DFT results

At the DFT (r2SCAN) level, MgIn2Ga (P63/mmc) shows a mean atomic volume of 24.1 Å³/atom.